crystal	symmetry	functional	remark	result
barium magnesium fluoride Ba2MgF6	I4/mmm, #139	PBEsol	without LO-TO splitting	ω_max(Γ) 534 cm^-1
Li2Be2PBi	P4mm, #99	PET-OMat-S (machine-learned potential)	-	single-crystal elastic constant C44 29.47 GPa; Hill-averaged Poisson ratio 0.322; longitudinal acoustic velocity (polycrystalline average) 4.011 km s⁻¹; transverse sound velocity v_t of the polycrystalline aggregate 2.053 km s⁻¹; Θ_D (elastic) 271.1 K
Hf2SnPtS8	C2/m	PBEsol	-	Θ_D (elastic) 250.6 K
CsO2Cl	Cmcm, #63	r2SCAN	-	total (electronic + ionic) dielectric constant 6